## MgWPt6 (space group Fm-3m)
DFT-r2SCAN results
nearest neighbours (Mg–Pt): 2.78 Å
nearest neighbours (W–Pt): 2.78 Å

## C32H28Ag2F2N2O4 (space group P-1)
r2SCAN+rVV10 results
nearest neighbours (C–H): 1.08 Å
nearest neighbours (C–O): 1.26 Å
nearest neighbours (C–N): 1.27 Å
nearest neighbours (C–F): 1.35 Å
nearest neighbours (C–C): 1.38 Å
nearest neighbours (Ag–O): 2.19 Å

## BaScAs (space group P4/nmm)
r2SCAN+rVV10 results
nearest neighbours (Sc–As): 2.79 Å
nearest neighbours (Ba–As): 3.41 Å

## C4H12ClP (space group P63mc)
r2SCAN+rVV10 results
nearest neighbours (C–H): 1.09 Å
nearest neighbours (C–P): 1.78 Å
nearest neighbours (H–Cl): 2.70 Å

## BaLaSb2Te6 (space group P21/c)
r2SCAN+rVV10 results
nearest neighbours (Sb–Te): 2.87 Å
nearest neighbours (Te–Te): 2.92 Å
nearest neighbours (La–Te): 3.25 Å
nearest neighbours (Ba–Te): 3.45 Å

## YPdPt2Ge2 (space group P-3m1)
DFT-r2SCAN results
nearest neighbours (Pt–Ge): 2.47 Å
nearest neighbours (Pd–Ge): 2.80 Å
nearest neighbours (Y–Pt): 3.14 Å

## Li4V5O10 (space group P1)
r2SCAN+U results
nearest neighbours (V–O): 1.75 Å
nearest neighbours (Li–O): 1.97 Å

## BaMg8Al4 (space group I4/mmm)
DFT-r2SCAN results
nearest neighbours (Al–Al): 2.87 Å
nearest neighbours (Mg–Al): 2.91 Å
nearest neighbours (Mg–Mg): 2.96 Å
nearest neighbours (Ba–Mg): 3.56 Å